DFT results

orthorhombic Ba4KCsAs2Br4 (Imm2, No. 44) / GGA-PBE / electron band mass: 0.29 m₀